Formula, Symmetry, System, Method, Remark, "Defect level E(+1/-1) − E_v, hydrostatic strain with ΔV/V₀ = -1.5% [eV]", "Defect level E(+1/-1) − E_v, hydrostatic strain with ΔV/V₀ = +1.5% [eV]", (+1/-1) charge transition level above the VBM at +2% biaxial strain in the (001) plane [eV], "Defect level E(+1/-1) − E_v in the most stable orientation, uniaxially stressed along [100] to -1% strain [eV]", "Defect level E(+1/-1) − E_v in the most stable orientation, uniaxially stressed along [100] to +1% strain [eV]"
wurtzite ZnO, "P63mc, no. 186", "Zn-site Cu adjacent to an O-site vacancy, most stable geometry for each charge state", HSE06 hybrid DFT, not checked against measurements, 1.863, 2.161, 2.295, 1.961, 2.039